CaNiC2 in Amm2
functional: HSE03
volume per atom: 12.5 Å3/atom

Hf2TiCN2 in Imm2
functional: DFT-r2SCAN
volume per atom: 11.3 Å3/atom

Mg2LaYZn4In2 in C222
functional: DFT-HSE06
volume per atom: 22.1 Å3/atom

Na2Tl3Br5 in C2/m
functional: MACE-MPA-0 (machine-learned potential)
volume per atom: 34.4 Å3/atom